DFT results

Crystal & Space group & Theory & Remark & Result \\
\hline
tetragonal Cd$_2$PtAg & P4/mmm & DFT (r2SCAN) & doubtful & ⟨v$_F$⟩ 9.187 10⁵ m/s \\
tetragonal Li$_3$InAl$_2$Te$_6$ & I$\bar{4}$ & PET-MAD-S 1.6 (machine-learned potential) & - & elastic modulus C$_{44}$ 19.01 GPa; Poisson's ratio (Hill) 0.291; v$_L$ (polycrystal) 3.246 km/s; transverse wave speed c$_T$ in a polycrystalline solid 1.762 km/s; θ$_D$ from the mean sound velocity 186.2 K \\
tetragonal Hf$_4$PtRh & P4/mmm & optB88-vdW & - & near-Fermi-level density of states (DOS, window half-width ≈ 0.2 eV) 0.690 states/eV per atom \\
rhombohedral Ca$_2$Pd$_3$Sb & R$\bar{3}$m & HISS+SOC & - & calculated band gap 0.00 eV \\